{"compound": "ScZrNi4Al2", "space_group": "P-6m2", "method": "TM", "ΔEf [eV/atom]": -0.56}
{"compound": "Cd2Mg3S6Zn", "space_group": "P-4m2, #115", "method": "PET-MAD-S 1.6 (machine-learned potential)", "ΔEf [eV/atom]": -1.28}
{"compound": "CrF6V", "space_group": "R-3, #148", "method": "r2SCAN meta-GGA", "ΔEf [eV/atom]": -3.18}
{"compound": "CaAuBi", "space_group": "P63/mmc", "method": "RPA@r²SCAN", "ΔEf [eV/atom]": -0.65}
{"compound": "AgBrPbS", "space_group": "P4/nmm, #129", "method": "r2SCAN meta-GGA", "remark": "doubtful: it includes the strain energy of another functional's geometry", "ΔEf [eV/atom]": -0.30}
{"compound": "Mn2P2Ta", "space_group": "I4/mmm, #139", "method": "HSE06 hybrid DFT", "remark": "doubtful: it includes the strain energy of another functional's geometry", "ΔEf [eV/atom]": 0.18}
{"compound": "BiLa4Mg4O2P3", "space_group": "Amm2, #38", "method": "HSE06 hybrid DFT", "ΔEf [eV/atom]": -1.55}
{"compound": "B3Cr2Y2", "space_group": "C2/m, #12", "method": "AM05", "remark": "doubtful: it includes the strain energy of another functional's geometry", "ΔEf [eV/atom]": -0.11}
{"compound": "Al6NbW", "space_group": "Cmmm, #65", "method": "HSE06 hybrid DFT", "remark": "doubtful: it includes the strain energy of another functional's geometry", "ΔEf [eV/atom]": -0.33}
{"compound": "Ge4Se3Te", "system": "sheet", "method": "PBEsol+SOC", "remark": "doubtful: it includes the strain energy of another functional's geometry", "ΔEf [eV/atom]": -0.12}
{"compound": "AlCuZr", "space_group": "P-62m, #189", "method": "DFT-LDA", "remark": "doubtful: it includes the strain energy of another functional's geometry", "ΔEf [eV/atom]": -0.46}
{"compound": "AgInIrMg", "space_group": "P-43m, #215", "method": "MS2", "remark": "doubtful: it includes the strain energy of another functional's geometry", "ΔEf [eV/atom]": -0.20}
{"compound": "Sn4GeSi3", "space_group": "P3m1", "method": "rSCAN", "remark": "doubtful: it includes the strain energy of another functional's geometry", "ΔEf [eV/atom]": 0.24}
{"compound": "SnTe3", "space_group": "Cmcm, #63", "method": "vdW-DF-cx", "remark": "doubtful: it relaxed to a cell whose proportions differ from the given one's by over 8%", "ΔEf [eV/atom]": -0.12}
{"compound": "LuHfTi2N4", "space_group": "P2/m", "method": "PET-OMat-S (machine-learned potential)", "ΔEf [eV/atom]": -1.79}
{"compound": "Co4Nb4NiRu", "space_group": "P4/mmm, #123", "method": "PET-OMat-S (machine-learned potential)", "ΔEf [eV/atom]": -0.05}
{"compound": "MgTiO3", "space_group": "P4mm", "method": "SevenNet-0 (machine-learned potential)", "ΔEf [eV/atom]": -2.77, "experiment": "MgTiO3 (R-3): formation enthalpy = -1573.6 kJ/mol"}
{"compound": "CoNb2O6", "space_group": "C2/m, #12", "method": "HSE06 hybrid DFT", "ΔEf [eV/atom]": -2.48}
{"compound": "Co3Fe3Hf4Mn2", "space_group": "R-3m, #166", "method": "MACE-MPA-0 (machine-learned potential)", "ΔEf [eV/atom]": -0.36}
{"compound": "LaLuRb2Te4", "space_group": "P2/m, #10", "method": "HSE06 hybrid DFT", "remark": "doubtful: it includes the strain energy of another functional's geometry", "ΔEf [eV/atom]": -1.61}
{"compound": "Heusler FeCo2In", "space_group": "Fm-3m", "method": "SCAN", "remark": "doubtful: it includes the strain energy of another functional's geometry", "ΔEf [eV/atom]": -0.01}
{"compound": "AlBIn5N7", "space_group": "R3m, #160", "method": "PET-OMAD-S (machine-learned potential)", "ΔEf [eV/atom]": 0.22}
{"compound": "COP2Se2", "space_group": "P212121, #19", "method": "DFT-LDA", "remark": "doubtful: it includes the strain energy of another functional's geometry", "ΔEf [eV/atom]": 0.53}
{"compound": "ordered MoSe1.5Te0.5", "space_group": "Cm, #8", "method": "MACE-MPA-0 (machine-learned potential)", "remark": "doubtful: it includes the strain energy of another functional's geometry", "ΔEf [eV/atom]": -0.50}
{"compound": "AlPd2Zr", "space_group": "P63/mmc, #194", "method": "r2SCAN meta-GGA", "ΔEf [eV/atom]": -0.87}
{"compound": "Cu2Rh3", "space_group": "R-3m, #166", "method": "r²SCAN+SOC", "ΔEf [eV/atom]": 0.04}
{"compound": "BrInSe", "space_group": "P63mc, #186", "method": "rev-vdW-DF2", "ΔEf [eV/atom]": -0.76}
{"compound": "HfSSe5Zr2", "space_group": "P3m1, #156", "method": "r²SCAN+D3(BJ)", "ΔEf [eV/atom]": -1.62}
{"compound": "Co8Ta", "space_group": "I4/mmm, #139", "method": "DFT (PBEsol)", "ΔEf [eV/atom]": -0.04}
{"compound": "Ca2Pt2Zn", "space_group": "Immm, #71", "method": "HSE06 hybrid DFT", "ΔEf [eV/atom]": -0.94}
{"compound": "AgS2Y", "space_group": "C2/m, #12", "method": "LAK", "ΔEf [eV/atom]": -1.63}
{"compound": "Co2Cu3Pt2", "space_group": "C2/m, #12", "method": "PET-OMat-S (machine-learned potential)", "ΔEf [eV/atom]": -0.01}